Simulation summary

K2AgCuF6 in I4/mmm, #139, neutral interstitial Cu, calculated in a cell of 30 atoms
functional: r2SCAN
maximum atomic displacement in the host lattice: 1.323 Å